compound, space group, theory, ΔE_mix vs. P1̄ InAlSe₂ and P1̄ InGaSe₂ [meV/atom]
indium aluminum gallium selenide (In₂AlGaSe₄), P1, r2SCAN0, 1.339